{"compound": "the gas-phase protolysis Ga(CH3)(NH2)2 + NH3 → Ga(NH2)3 + CH4", "method": "transition-state theory with Eckart tunneling on ωB97M-V//ωB97X-D3(BJ)", "remark": "this method missed its lab check on rates", "high-pressure-limit log₁₀(reaction efficiency per collision) at 100 °C": -19.3, "high-pressure-limit log₁₀(reaction efficiency per collision) at 200 °C": -16.3, "high-pressure-limit log₁₀(reaction efficiency per collision) at 300 °C": -14.3, "high-pressure-limit log₁₀(reaction efficiency per collision) at 400 °C": -12.8}